{"compound": "Ga2Li2SSe3", "space_group": "C2", "method": "PBEsol", "hole mass (harmonic mean over directions) [m_e]": 0.466, "shear modulus (Hill average) [GPa]": 18.20, "Young's modulus (Hill average) [GPa]": 47.49, "highest zone-centre vibration of the computed cell [cm⁻¹]": 372.1, "energy of mixing from LiGaS2 and LiGaSe2 in the I-42d structure [meV/atom]": 2.313, "Poisson's ratio (Hill average)": 0.304}
{"compound": "palladium ditelluride", "space_group": "P-3m1", "system": "uniaxially strained by -2.25% along [0001], zero transverse strain", "method": "HSE06", "density of states within about 0.2 eV of the Fermi level [states/eV per atom]": 0.392, "mean Fermi velocity [10⁵ m/s]": 7.155, "energy relative to the unstrained cell [meV/atom]": 3.115, "uniaxial stress, positive in tension [GPa]": -1.922}
{"compound": "Pb3S4Sn", "space_group": "C2/m", "method": "LAK", "volume [Å³/atom]": 27.6}
{"compound": "BaCa2S3", "space_group": "Immm", "method": "LDA", "remark": "without LO-TO splitting", "top optical phonon [cm-1]": 268}
{"compound": "MoSe8TiW2", "space_group": "Pmm2", "system": "under +1.5% shear between [010] and [100]", "method": "rVV10", "remark": "without LO-TO splitting", "top optical phonon [cm-1]": 309}
{"compound": "NiO6SeSr", "space_group": "P312", "method": "LDA", "calculated smallest direct gap [eV]": 1.192}
{"compound": "Gd2InLa", "space_group": "P4/mmm", "method": "HSE06", "remark": "not the ground state", "energy of formation [eV/atom]": -0.25}
{"compound": "Al3CuTi2", "space_group": "R-3m", "system": "+2.25% (11-20) biaxial strain", "method": "r2SCAN", "remark": "without LO-TO splitting", "top optical phonon [cm-1]": 520}